Crystal, Space group, Case, Method, Result
platinum tin sulfide (PtSnS), #29, -, r2SCAN meta-GGA, wavenumber shift per unit pressure of the highest-lying mode 3.4 cm-1/GPa; γ_i of the highest-frequency mode 1.30; min. Grüneisen γ (modes ≥ 50 cm-1) 0.7; B_0 126 GPa
manganese fluoride (Mn7F16), #148, -, r2SCAN+U, lattice vibrational free energy at 50 K 47 meV per atom; lattice vibrational free energy at 100 K 45 meV per atom; lattice vibrational free energy at 200 K 32 meV per atom; lattice vibrational free energy at 298 K 10 meV per atom; lattice vibrational free energy at 600 K -98 meV per atom; lattice vibrational free energy at 1000 K -298 meV per atom
K2NiF4-type ZrBa2O4, -, Ba 3d5/2 photoelectron line, HSE06 hybrid DFT, VBM-referenced binding energy (BE) 773.38 eV
TaCaO2N, #26, -, r2SCAN meta-GGA, powder SHG coefficient 12.8 pm/V; d_max for E(2ω) ∥ E(ω) 26.2 pm/V; Miller's rule coefficient Δ 0.097 pm/V